At the r²SCAN+rVV10 level, the (70-71) surface of PN5S3F2 [R3m] shows a surface energy γ of 0.14 J/m2. According to r2SCAN, a (100)-oriented surface of Ba4B11O20F [Cmc2_1] has a surface energy γ of 0.58 J/m2. According to r2SCAN, a (20-21)-oriented surface of GdAuIn [P-62m] has a surface energy γ of 1.13 J/m2. At the r²SCAN+rVV10 level, a (110)-oriented surface of UPt8 [I4/mmm] shows a surface energy γ of 2.05 J/m2. According to r2SCAN, a (1-11)-oriented surface of Na4WO5 [P-1] has a surface energy γ of 0.60 J/m2. According to r2SCAN, a (20-21)-oriented surface of Y8Sc18GaN27 [P3m1] (remark: may be polar) has a surface energy γ of 1.57 J/m2. According to r2SCAN, a (111)-oriented surface of MgZr3 [Pm-3m] has a surface energy γ of 1.57 J/m2. At the r2SCAN level, a (20-21)-oriented surface of SrMg5 [P6_3/mmc] shows a surface energy γ of 0.69 J/m2. According to r²SCAN+rVV10, a (10-11)-oriented surface of Ba6PtTi5O18 [P3m1] (remark: may be polar) has a surface energy γ of 1.42 J/m2. At the PBEsol level, the (110) surface of Nd3B2N4 [Immm] shows a surface energy γ of 1.22 J/m2. At the r²SCAN+rVV10 level, a (10-14)-oriented surface of La2SnTe [R-3m] shows a surface energy γ of 0.68 J/m2. At the r²SCAN+rVV10 level, a (100)-oriented surface of CoNiSb6 [C2/m] (nonmagnetic calculation) shows a surface energy γ of 0.84 J/m2.